Formula, Symmetry, Method, Remark, Result
MgPbSnSe3, P3m1, r²SCAN, -, lattice parameter a 4.163 Å; cell parameter along the c axis 10.34 Å
Rb2AuCuTe2, C2/m, GGA-PBEsol, without LO-TO splitting, highest phonon wavenumber at q = 0 (without LO–TO splitting) 273 cm-1